compound & system & theory & remark & result \\
\hline
initially bare 4H-SiC(11-20), after adsorbing 3.7 HBr per nm² & 1.07 nm² cell & r2SCAN+rVV10 & - & mean QTAIM (Bader) atomic charge of added Br bonded to 1 Si -0.72 e; d_Br-Si (avg.), added Br bound to 1 Si 2.253 angstrom \\
a rearranged form of bare monoclinic ZrO2(001), after adsorbing 2.8 HCl per nm² & 1.07 nm² cell & r2SCAN+rVV10 & a rebuilt layer, which a real surface needn't reach & mean QTAIM (Bader) atomic charge of added H bonded to 1 O 0.62 e; d_H-O (avg.), added H bound to 1 O 0.974 angstrom \\